Simulation summary

When MnFeCo20Ni2 (Amm2) is calculated with PET-OMat-S (machine-learned potential), the GH is 92.11 GPa, the polycrystalline Young's modulus (Hill) is 215.1 GPa, the frequency of the highest optical mode at Γ in the computed cell is 281.9 cm-1, the E_mix (ref. FeCo10Ni and MnCo10Ni, both Pmm2) is 4.355 meV atom⁻¹, the Poisson's ratio (Voigt–Reuss–Hill average) is 0.167 and the longitudinal sound velocity vl (polycrystalline) is 5.066 km s⁻¹. When the (001) surface of YCoGe2 (Cmcm) (6.1 Å film) is calculated with GGA-PBEsol, the surface energy is 1.35 J/m². We ran B1WC on AgBC4N4 (P-43m) and found that its calculated band-gap energy is 5.95 eV. We ran r2SCAN meta-GGA on a (001)-oriented surface of Ba3SiO (Pnma) (14.8 Å slab) and found that its electron affinity is 1.33 eV. When CaPb2Br6 (C2/m) is calculated with r2SCAN+rVV10, the electron effective mass m* is 0.55 m₀. When a neutral S_{i} center in NbWMoS6 (P3m1) (36-atom supercell, referenced to the pure elements) is calculated with rev-vdW-DF2 (remark: doubtful: it includes the strain energy of another functional's geometry), the ΔEf is 2.47 eV. We ran DFT-LDA on BiSeI (P21/m) and found that its calculated maximum bandgap in the neighbourhood of the Fermi energy is 1.151 eV and its calculated gap between the highest occupied and lowest unoccupied levels is 1.151 eV. Experiment gives BiSeI (Pnma) an optical gap of 1.28 eV (optical absorption). When a neutral Sb vacancy (next to 10 Ti) in Ti10AuSb5 (C2) (32-atom cell) is calculated with AM05, the near-Fermi-level density of states (DOS, window half-width ≈ 0.4 eV) is 1.098 states/eV per atom. We ran r2SCAN meta-GGA on a neutral Al_{Fe} center in FeCo3Al2 (P4/mmm) (24-atom supercell, referenced to the pure elements) and found that its ΔEf is -0.51 eV. We ran GGA-PBEsol on a (10-11)-oriented surface of Ba2N (R-3m) (13.4 Å slab) and found that its near-Fermi-level density of states (DOS, window half-width ≈ 0.2 eV) is 0.607 states/eV per atom. We ran HSEsol on a neutral B interstitial in V5B2C (I4/mcm) (32-atom cell) and found that its near-Fermi-level density of states (DOS, window half-width ≈ 0.4 eV) is 0.243 states/eV per atom. We ran r2SCAN meta-GGA on a Na_{Cd} center in ordered Cs0.5Rb0.5CdSb (P4mm) (1 out of 8) and found that its cell length a is 4.962 Å, its c-axis lattice parameter is 8.888 Å, its mean distance between the dopant and its 4 nearest neighbours is 3.088 Å and its ΔV/V (per-atom volumes) is 0.809 %. When a sheet of SnMoSe4 is calculated with r2SCAN meta-GGA, the cell length a is 3.447 Å, the lattice constant b is 6.588 Å and the thickness d from the bottommost to the topmost atom is 3.320 Å. We ran PET-OMat-S (machine-learned potential) on Sc2FeAg (P4/mmm) and found that its lowest optical phonon frequency at Γ (imaginary shown as negative) is 98.00 cm-1. We ran HSE12 on a Ni_{Zn} center in Mg2LaZn3 (P6/mmm) (1 out of 18) and found that its near-Fermi-level density of states (DOS, window half-width ≈ 0.4 eV) is 0.360 states/eV per atom. We ran DFT-LDA on the (001) surface of ScAgSe2 (P212121) (19.6 Å film) (remark: doubtful: it includes the strain energy of another functional's geometry) and found that its surface energy is 0.60 J/m². We ran HSE06 hybrid DFT on a (10-10)-oriented surface of Ca2Au6Sb (P-3m1) (5.5 Å slab) and found that its electron work function is 3.86 eV. When the (001) surface of Ti2Nb (I4/mmm) (4.4 Å film) is calculated with r2SCAN meta-GGA, the near-Fermi-level density of states (DOS, window half-width ≈ 0.2 eV) is 1.953 states/eV per atom. We ran HSE06 hybrid DFT on Ca2Ir3Si (R-3m) and found that its near-Fermi-level density of states (DOS, window half-width ≈ 0.4 eV) is 0.417 states/eV per atom. We ran GGA-PBEsol on AgCu2AsS4 (Pmn2_1) and found that its heat of formation is -0.19 eV/atom. We ran PBEsol+DMFT on Re3PtFe4 (Fmm2) and found that its largest paramagnetic-state d-shell local moment at long times is 0.407 μB, its maximum equal-time d-shell moment is 1.850 μB and its quasi-particle mass in units of the bare band mass is 1.373. When a freestanding sheet of TaW2S6 (Cm) (2L) is calculated with EV93, the near-Fermi-level density of states (DOS, window half-width ≈ 0.2 eV) is 0.318 states/eV per atom. We ran SCAN+rVV10 on ordered Mg0.75Zn0.25Se (I-42m) and found that its harmonic average of the effective mass of holes over crystal directions is 0.483 m₀. We ran PET-OMat-S (machine-learned potential) on a neutral Vac_{Ga} center (5-fold site) in La2Pt4ZnGa3 (P-4m2) (30-atom supercell, referenced to the pure elements) and found that its ΔEf is 1.87 eV. When Ba2SrRuO5 (Immm) is calculated with GGA-PBEsol, the mass density is 6.441 g/cm³, the mean distance to the closest neighbouring atom is 2.226 Å, the cell length a is 3.755 Å, the lattice constant b is 6.003 Å, the c-axis lattice parameter is 12.43 Å and the mean Ba–neighbor distance (7 nearest neighbors) is 2.654 Å. We ran WC on Pb substituting for Sn in MgCu4Sn (F-43m) (1 in 4) and found that its near-Fermi-level density of states (DOS, window half-width ≈ 0.4 eV) is 0.211 states/eV per atom. We ran r2SCAN meta-GGA on a neutral Vac_{Ti} center in TiTa5C3 (R3) (36-atom supercell, referenced to the pure elements) and found that its ΔEf is 5.66 eV. We ran DFT-LDA on a (100)-oriented surface of CdO (I4/mcm) (7.6 Å slab) and found that its electron affinity is 5.30 eV. We ran HSEsol on an Au_{Ni} center in NbNi2 (Fd-3m) (1 out of 16) and found that its near-Fermi-level density of states (DOS, window half-width ≈ 0.4 eV) is 0.638 states/eV per atom, its spin polarization around the Fermi energy is 6.85 %, its M_tot per cell is 13.98 μB and its highest spin moment of any atom is 0.665 μB. When Ca2Pd2Cu (Immm) is calculated with PET-OMAD-S (machine-learned potential), the heat of formation is -0.54 eV/atom. We ran HSE06 hybrid DFT on a Br_{I} center in KICl2 (R-3m) (1 out of 7) (remark: doubtful: it includes the strain energy of another functional's geometry) and found that its substitution energy is 0.32 eV. When ScSnTe (P4/nmm) is calculated with MGGAC, the near-Fermi-level density of states (DOS, window half-width ≈ 0.2 eV) is 0.406 states/eV per atom.